{"compound": "Hf₃ZrCo₄Zn₄", "space_group": "Cm", "method": "DFT (r2SCAN)", "density of electronic states g(E) within roughly 0.4 eV on either side of the Fermi level [states/eV per atom]": 0.530, "E_mix (ref. ZrCoZn and HfCoZn, both Cmcm) [meV/atom]": 0.857}
{"compound": "UNiGa₅", "space_group": "P4/mmm", "method": "DFT (LDA)", "remark": "not the ground state", "density of electronic states g(E) within roughly 0.4 eV on either side of the Fermi level [states/eV per atom]": 1.105, "DOS spin polarization near EF [%]": 12.97, "highest spin moment of any atom [Bohr magnetons]": 0.333}